| Crystal | Space group | Case | Theory | Result |
|---|---|---|---|---|
| Ta2NbSiC4 | P3m1, #156 | - | HSE06 | lowest optical phonon frequency at Γ (imaginary shown as negative) 75.99 1/cm |
| Cr2Pd | P4/nmm, #129 | at 2 GPa | HSE06 | lowest optical phonon frequency at Γ (imaginary shown as negative) 100.0 1/cm |
| Ta3Ge4Si2 | C222, #21 | - | PBEsol | lowest optical phonon frequency at Γ (imaginary shown as negative) 85.59 1/cm; total EPC strength λ 0.614; electron MFP at 300 K 4.891 nm |
| TiTa4 | R-3m, #166 | -3.6% biaxial strain in the (0001) plane | HSE06 | lowest optical phonon frequency at Γ (imaginary shown as negative) 76.40 1/cm |